Calculations on Cr at the W position (site 1 of 3) in Nb3W3Mo (Cm, no. 8) (1/12 substitution) with r2SCAN yield a lattice parameter a of 4.532 Å, a length of lattice vector b of 3.201 Å, a unit cell dimension c of 16.07 Å, a ⟨d⟩ from the doped site to its 14 NNs of 2.930 Å and a lattice volume change on a per-atom basis of -0.833 %.
Calculations on a neutral Pt-on-Co antisite (next to 8 Co and 4 Pt) in RhCo5Pt2 (I4/mmm, no. 139) (32-atom simulation cell) with r2SCAN yield an average DOS within approximately ±0.4 eV of the Fermi level of 0.882 states/eV per atom, a spin polarisation near the Fermi level of -60.89 %, a M_tot per cell of 44.41 μ_B and a largest single-site spin moment (m_max) of 2.071 μ_B.
With PBEsol, we obtain for Zr substituting for Y in YRh2PtB (P2/m) (1 in 6) an average DOS within approximately ±0.4 eV of the Fermi level of 0.336 states/eV per atom.
With BEEF-vdW, we obtain for Sb at the Te position (next to 3 Ti) in TiPtTe4 (P-3m1, no. 164) (1/16 substitution) (remark: doubtful) an average DOS within approximately ±0.4 eV of the Fermi level of 0.444 states/eV per atom.
Calculations on Al at the Ga position in InGaO3 II (7.14% Al doping) with B3LYP yield a calculated widest gap in the density of states around EF of 3.433 eV and a calculated E_LUMO − E_HOMO of 3.433 eV. In the lab, undoped InGaO3 (β-Ga2O3 type, C2/m) shows a band gap of 3.3 eV (approximate).
Calculations on Rh3CoAl4 (P4/mmm) with PBEsol yield an average DOS within approximately ±0.4 eV of the Fermi level of 0.316 states/eV per atom, a spin polarisation near the Fermi level of 7.34 % and a largest single-site spin moment (m_max) of 0.329 μ_B.
With PBEsol, we obtain for Sr3Mg3Sn2O (P1) a heat of formation of -0.87 eV atom⁻¹.
Calculations on the (101) surface of Mg4ZnIn5 (P4/mmm) (6.3 Å film) with HISS yield a work function φ of 4.04 eV.
Calculations on Ca4Mg (I4/m, no. 87) with PBEsol yield a heat of formation of -0.02 eV atom⁻¹.
With MS0, we obtain for the (110) surface of Ca2AgN (Cmcm) (10.4 Å film) a work function φ of 2.51 eV.
Calculations on Zr5TiBSb2 (Amm2, no. 38) with PBEsol yield a heat of formation of -0.66 eV atom⁻¹.
Calculations on K at the Rb position (site 2 of 2) in ordered Cs0.2Rb0.8Br (Immm, no. 71) (1/12 substitution) with PBEsol yield a substitutional energy of 0.06 eV.
With PBEsol, we obtain for a neutral interstitial C atom in beta-Hg (pure-element reservoirs, 32-atom supercell) an energy of formation of 4.12 eV.
Calculations on a neutral Se-site vacancy (next to 1 Pt and 2 Sn) in a sheet of TiSn2Pt2Se10 (30-atom simulation cell) with TM yield a work function φ of 5.07 eV.
Calculations on a neutral interstitial B atom in MnPd14Ag (P4/mmm, no. 123) (32-atom simulation cell) with HISS (remark: doubtful) yield a M_tot per cell of 15.87 μ_B.
With PBEsol, we obtain for P at the Si position (site 1 of 2) in Sn3Ge2Si (Pmm2, no. 25) (1/4 substitution) a substitutional energy of 0.11 eV.
With r2SCAN+D3(BJ), we obtain for a freestanding sheet of 1T-TaTe2 (P-3m1, no. 164) (number of layers: 4) an average DOS within approximately ±0.2 eV of the Fermi level of 0.589 states/eV per atom.
With PET-MAD-S 1.6 (machine-learned potential), we obtain for LaTiSb2 (P4/nmm, no. 129) a bulk modulus B of 66 GPa.
With MACE-MPA-0 (machine-learned potential), we obtain for Ti4MnTe4 (I4/m, no. 87) a Hill shear modulus of 21.37 GPa, a polycrystalline Young's modulus (Hill) of 57.00 GPa, a C11 of 76.34 GPa, a C12 of 59.00 GPa, a C13 of 41.60 GPa and a C33 of 78.35 GPa.
Calculations on Sn at the Si position (next to 1 C) in GeSi6C (Amm2, no. 38) (1/24 substitution) with r2SCAN yield an average DOS within approximately ±0.4 eV of the Fermi level of 0.095 states/eV per atom.
Calculations on Li2HgBr4 (P-42m, no. 111) with r2SCAN yield a lattice parameter a of 5.930 Å and a unit cell dimension c of 5.808 Å.
Calculations on HfTaPt2Si2 (Pmn21, no. 31) with PET-OMAD-S (machine-learned potential) yield a bulk modulus B of 207 GPa.
Calculations on Ca4HfNb3N8 (R-3m) with r2SCAN yield a lattice parameter a of 6.397 Å and a unit cell dimension c of 16.65 Å.
Calculations on Ti3ZnN (R-3m, no. 166) with HSE06 yield a calculated band gap of 0.00 eV.
With BEEF-vdW, we obtain for N at the O position (next to 4 Cu) in Ag2Cu2O3 (Fddd, no. 70) (1/12 substitution) (remark: doubtful: it includes the strain energy of another functional's geometry) a substitutional energy of 2.77 eV.
With SevenNet-0 (machine-learned potential), we obtain for the (001) surface of Au2Cu (I4/mmm) (17.2 Å film) a surface energy γ of 0.70 J/m2.
With AM05, we obtain for Ba substituting for Cs in Cs2ZrBr5I (I4mm) (1 in 8) a M_tot per cell of 1 μ_B and a largest single-site spin moment (m_max) of 0.200 μ_B.
With PET-MAD-S 1.6 (machine-learned potential), we obtain for Ga2Se2Te (I41md, no. 109) a heat of formation of -0.63 eV atom⁻¹.
With r2SCAN+SOC, we obtain for Pt substituting for Pd in VPd2Ag (P4/mmm) (1 in 16) an average DOS within approximately ±0.4 eV of the Fermi level of 0.820 states/eV per atom.
With PBEsol+DMFT, we obtain for Cr4FeIr4 (Imm2, no. 44) a largest lasting magnetic moment of any d shell in the paramagnetic regime of 0.730 μ_B, a largest instantaneous d-shell moment m_inst of 2.154 μ_B and a quasiparticle mass enhancement of 1.517.
With HSE06, we obtain for ordered Sn0.2Ge0.8 (Cm, no. 8) an average DOS within approximately ±0.4 eV of the Fermi level of 0.016 states/eV per atom.
Calculations on the (001) surface of RuAl8 (I4/mmm) (7.8 Å film) with LDA (remark: doubtful) yield an average DOS within approximately ±0.2 eV of the Fermi level of 0.361 states/eV per atom.